compound, symmetry, case, theory, bulk modulus [GPa]
SrCaH4, P4/mmm, 1 + 1 superlattice, GGA-PBE, 39